W_Hf near the a-HfO2/monolayer WS2 interface, at a depth of 2.2 Å in amorphous HfO2 from interface 1, 7-fold coordinated by O | HSE06+D3(BJ) (remark: one site in one model; one charge is only metastable; the defect moves or rebonds away from this site; not converged with the cell's size; its depth differs with its charge; this method missed its lab check) | transition level above valence band of monolayer WS2 (+1/0) 2.37 eV | transition level below conduction band of monolayer WS2 (+1/0) -0.30 eV | transition level above valence band of amorphous HfO2 (+1/0) 3.64 eV | transition level below conduction band of amorphous HfO2 (+1/0) 1.91 eV | transition level above valence band of monolayer WS2 (+1/-1) 2.16 eV | transition level below conduction band of monolayer WS2 (+1/-1) -0.09 eV